Q: What does rev-vdW-DF2//r²SCAN+rVV10 give for the etch step (*Si)(*SiH)2SiH + HBr(g) → (*Si)(*SiH)2SiBr + H2(g) (HBr replacing H) on H-terminated Si(110) (one H per surface Si atom) (1.25 nm² surface cell) (remark: r2SCAN+rVV10 missed its lab check on barriers)?
A: The reaction barrier measured from the adsorbed initial state is 1.11 eV, the transition-state energy relative to the separated reactants is 0.97 eV and the ΔE‡_rev (adsorbed products → TS) is 1.13 eV.

Task: estimate the ωB97M-V//ωB97X-D3(BJ) result for the gas-phase dissociation MoCp(allyl)(CO)2⁺ → MoCp(CO)2 + allyl⁺ (remark: not checked against measurements).
Answer: ΔE_diss(0 K) 4.72 eV

Q: What does optB88-vdW//rev-vdW-DF2 give for the reaction Co(cyclo[CCHCHCHCH])* → Co* + cyclo[CCHCHCHCH]* on Co/Si-terminated CoSi(100) precovered with 15.4 Si per nm² (surface cell area 1.17 nm²) (remark: the same calculation in rev-vdW-DF2 missed its lab check on clean surfaces' barriers; the surface itself rearranges; the barrier may be too high, as the path starts above the reactants' lowest state; the saddle has no imaginary mode on a rigid slab)?
A: The reaction barrier measured from the adsorbed reactant is 1.87 eV.

Q: What does DFT (LDA) give for w-Al0.67Sc0.33N with Zn at 6.25% of the metal sites and charge-balancing vacancies at 2.08% of the N sites (0 GPa, Al29Sc16Zn3N47 quasirandom supercell, single configuration) (remark: not checked against measurements)?
A: The lattice constant a is 3.257 Å and the c lattice parameter is 4.932 Å.

Task: estimate the r²SCAN+rVV10 on rev-vdW-DF2 geometries result for an ordered monolayer of the thiol C11H24S (R-SH → RS* + H*, R = undecyl, H* on a surface anion) on clean monoclinic WO3(001) (surface density 3.69 molecules per nm², 2 in each cell) (remark: not checked against measurements; protons moved, so the layer isn't quite the equation's product).
Answer: energy of reaction per attached molecule starting from the unfunctionalised substrate and the gas (negative if downhill) -1.84 eV

Task: estimate the scalar-relativistic Hartree-Fock result for the isolated neutral Mn–Lu diatomic system (lowest state identified, spin-unrestricted SCF) (remark: unlike r2SCAN's).
Answer: Nα − Nβ at R = 0.35 Å 0.00, Nα − Nβ at R = 1.2 Å 2, Nα − Nβ at R = 1.3 Å 2, Nα − Nβ at R = 1.4 Å 4, Nα − Nβ at R = 1.5 Å 4 and Nα − Nβ at R = 1.6 Å 4

Task: estimate the rev-vdW-DF2//r²SCAN+rVV10 result for SiPh(OMe)3 adsorbed on amorphous Si2N2O with 1.7 NH2, 3.4 OH and 3.4 NH per nm² (intact molecule, surface coverage 0.85 nm^-2) (remark: not checked against measurements; one small patch, and a learned potential made the glass; the surface is metastable, as it has a lower form).
Answer: adsorption energy, negative when adsorption is favourable -0.92 eV

Task: estimate the RPBE//r²SCAN+rVV10 result for the reaction C2H5* → H* + C2H4(g) (β-hydride elimination; the group's β H atom goes to the Si atom that bore the alkyl) at two bonded surface atoms (Si-C2H5 and C-H) on otherwise H-saturated 4H-SiC(11-20) (1.07 nm² surface cell) (remark: not checked against measurements).
Answer: ΔE_rxn (separated products) 0.80 eV, E_rxn, adsorbed final state, no desorption 0.90 eV and desorption energy of the volatile product -0.10 eV